Task: estimate the DFT-HSE06 result for rutile SnO2 [P42/mnm].
Answer: theoretical energy band gap 2.82 eV
Experiment gives it a band gap of 3.5 eV (approximate).

Q: What does DFT-r2SCAN give for PtMgAs₆ [R3̄, no. 148]?
A: The ΔEf is -0.03 eV atom⁻¹.

Task: estimate the r²SCAN+rVV10 result for W₃BS₈ [Pmc2₁, no. 26].
Answer: elastic shear modulus 20 GPa and Young's modulus 49 GPa

Q: What does DFT-r2SCAN give for Ti₄CsGe₂Si₂Te₄ [C222, no. 21]?
A: The mass per unit volume is 5.22 g/cm3, the energy relative to competing phases is 32 meV per atom, the cohesive energy per atom is 4.26 eV atom⁻¹ and the DOS(EF) is 0.34 per eV per atom.

Q: What does DFT-r2SCAN give for InCoSc₂ [P4/mmm, no. 123]?
A: The elastic shear modulus is 53 GPa and the Young's modulus is 131 GPa.

Task: estimate the Boltzmann equation in r²SCAN+U result for Cr₁₉NdO₄₈ [R3, no. 146].
Answer: mean fractional phonon linewidth ⟨Γ/ω⟩ at room temperature from r²SCAN+U 7.2 %

Q: What does DFT-r2SCAN give for the (001) surface of HfNb12O29 [I-4m2]?
A: The E_surf is 0.94 J m⁻².

Task: estimate the evGW0 from r²SCAN result for Ba2SrO3 [Immm].
Answer: smallest direct gap from eigenvalue self-consistent GW0 4.37 eV

Task: estimate the DFT-r2SCAN result for InZnLiAsP [Pmm2, no. 25].
Answer: cell volume per atom 20.6 Å3/atom

Q: What does DFT-r2SCAN give for AlTl₂Ge₃SiBO₁₂ [I4̄, no. 82]?
A: The magnetic moment is 0.00 μB per atom.

Task: estimate the DFT-r2SCAN result for Ru₂B [P6₃/mmc, no. 194].
Answer: ΔEf -0.18 eV atom⁻¹

Task: estimate the DFT-r2SCAN result for Ni₂PO₄F [Cc, no. 9].
Answer: magnetic moment 0.00 μB per atom